hybrid DFT (HSE06) run on defect chalcopyrite CdGa2Te4 in I-4, tetragonal finished: net moment = 0.00 μB/atom